Computed values

Q: What does DFT-r2SCAN give for V migration by the vacancy mechanism in Ti2AlC (P63/mmc) (starting from V on Al's site and a vacancy of Al, whose lowest pair has V moved to Ti's site) (remark: not checked against measurements; an upper bound; activation energies built on it missed their lab check)?
A: The migration barrier (within the (001) plane) is 0.92 eV and the top of the highest hop in which the guest moves (above the lowest guest-vacancy pair) is 0.81 eV.

Task: estimate the DFT-PBEsol result for Be<sub>i</sub> diffusion in zircon-type ZrSiO<sub>4</sub> (path: the lowest for long-range travel along one line, charge +2) (remark: not checked against measurements).
Answer: migration barrier 0.33 eV, migration volume (positive if pressure raises the barrier) 0.6 Å³, slope of the migration barrier with tensile biaxial strain in the (001) plane -25 meV/%, slope of the migration barrier with tensile strain under uniaxial stress along [100] (minimum over orientations) -17 meV/% and slope of the migration barrier with tensile strain under uniaxial stress along [100] (maximum over orientations) -7 meV/%